Formula & Space group & Theory & Result \\
\hline
BaCuZnGa₂ & I4̄m2 & PET-MAD-S 1.6 (machine-learned potential) & arithmetic mean of the Voigt and Reuss shear moduli 24.84 GPa; Hill-averaged Young's modulus 64.26 GPa; c11 112.2 GPa; c12 14.12 GPa; c13 41.92 GPa; c33 57.15 GPa \\
CaMgTe₂ & R3̄m & PET-OMAD-S (machine-learned potential) & arithmetic mean of the Voigt and Reuss shear moduli 28.22 GPa; Hill-averaged Young's modulus 70.38 GPa; c11 82.81 GPa; c12 27.42 GPa; c13 29.58 GPa; c33 78.72 GPa \\
BiCuHfS₄ & Imma & DFT-PBEsol & arithmetic mean of the Voigt and Reuss shear moduli 32.19 GPa; Hill-averaged Young's modulus 84.64 GPa; Poisson's ratio (Hill) 0.315; polycrystalline longitudinal sound velocity 4.307 km/s; transverse acoustic velocity vT in polycrystalline form 2.241 km/s \\
LaYPdCu & Amm2 & MACE-MPA-0 (machine-learned potential) & arithmetic mean of the Voigt and Reuss shear moduli 18.39 GPa; Hill-averaged Young's modulus 50.00 GPa; Poisson's ratio (Hill) 0.359; polycrystalline longitudinal sound velocity 3.490 km/s; transverse acoustic velocity vT in polycrystalline form 1.635 km/s; Debye temperature from elastic constants 190.0 K \\
Mg₃CdO₂S₂ & C2 & DFT-PBEsol & arithmetic mean of the Voigt and Reuss shear moduli 23.92 GPa; Hill-averaged Young's modulus 65.33 GPa; Poisson's ratio (Hill) 0.366; polycrystalline longitudinal sound velocity 5.761 km/s; transverse acoustic velocity vT in polycrystalline form 2.649 km/s \\
NaK₃Br₄ & Cmmm & MACE-MPA-0 (machine-learned potential) & arithmetic mean of the Voigt and Reuss shear moduli 7.83 GPa; Hill-averaged Young's modulus 20.15 GPa; highest phonon frequency at q = 0 for the cell used in the calculation 144.5 cm-1; Poisson's ratio (Hill) 0.287; polycrystalline longitudinal sound velocity 3.108 km/s; transverse acoustic velocity vT in polycrystalline form 1.699 km/s \\
bismuth copper oxytelluride & P4/nmm & DFT-r2SCAN & arithmetic mean of the Voigt and Reuss shear moduli 26.68 GPa; Hill-averaged Young's modulus 71.62 GPa; c11 137.2 GPa; c12 52.91 GPa; c13 52.63 GPa; c33 98.64 GPa \\
Ba₃CaAg₄Sn₄ & C2 & MACE-MPA-0 (machine-learned potential) & arithmetic mean of the Voigt and Reuss shear moduli 19.72 GPa; Hill-averaged Young's modulus 49.30 GPa; highest phonon frequency at q = 0 for the cell used in the calculation 131.8 cm-1; mixing enthalpy with respect to Imm2 BaAgSn and Imm2 CaAgSn 8.313 meV per atom; Poisson's ratio (Hill) 0.250; polycrystalline longitudinal sound velocity 3.041 km/s \\
calcium perrhenate & P3̄m1 & PET-OMat-S+D3(BJ) (machine-learned potential) & arithmetic mean of the Voigt and Reuss shear moduli 19.40 GPa; Hill-averaged Young's modulus 46.03 GPa; c11 78.06 GPa; c12 20.58 GPa; c13 15.46 GPa; c33 18.38 GPa \\
YCu₄Zn₂ & I4/mmm & SevenNet-0 (machine-learned potential) & arithmetic mean of the Voigt and Reuss shear moduli 27.07 GPa; Hill-averaged Young's modulus 74.71 GPa; c11 136.6 GPa; c12 88.96 GPa; c13 72.49 GPa; c33 197.9 GPa \\
NbW₃Al₄ & Pm & MACE-MPA-0 (machine-learned potential) & arithmetic mean of the Voigt and Reuss shear moduli 49.77 GPa; Hill-averaged Young's modulus 136.9 GPa; Poisson's ratio (Hill) 0.376; polycrystalline longitudinal sound velocity 4.975 km/s; transverse acoustic velocity vT in polycrystalline form 2.221 km/s; Debye temperature from elastic constants 299.4 K \\
Au₅GeSb & P4/mmm & MACE-MPA-0 (machine-learned potential) & arithmetic mean of the Voigt and Reuss shear moduli 8.11 GPa; Hill-averaged Young's modulus 23.64 GPa; c11 109.5 GPa; c12 80.78 GPa; c13 91.32 GPa; c33 114.8 GPa \\
AcScWO₆ & P312 & SevenNet-0+D3(BJ) (machine-learned potential) & arithmetic mean of the Voigt and Reuss shear moduli 38.69 GPa; Hill-averaged Young's modulus 104.5 GPa; c11 200.9 GPa; c12 111.3 GPa; c13 83.57 GPa; c33 128.8 GPa \\
Au₃TlTiS₄ & P4̄3m & PET-OMat-S (machine-learned potential) & arithmetic mean of the Voigt and Reuss shear moduli 9.47 GPa; Hill-averaged Young's modulus 26.50 GPa; c11 65.50 GPa; c12 33.22 GPa; c44 6.52 GPa; highest phonon frequency at q = 0 for the cell used in the calculation 381.6 cm-1 \\
CuRh3Al4 & Im-3m & PET-OMat-S (machine-learned potential) & arithmetic mean of the Voigt and Reuss shear moduli 63.77 GPa; Hill-averaged Young's modulus 169.9 GPa; highest phonon frequency at q = 0 for the cell used in the calculation 326.6 cm-1; Poisson's ratio (Hill) 0.332 \\
Ti₄AlSn & C2/m & PET-OMAD-S (machine-learned potential) & arithmetic mean of the Voigt and Reuss shear moduli 61.80 GPa; Hill-averaged Young's modulus 156.5 GPa; Poisson's ratio (Hill) 0.266; polycrystalline longitudinal sound velocity 5.957 km/s; transverse acoustic velocity vT in polycrystalline form 3.363 km/s; Debye temperature from elastic constants 432.5 K \\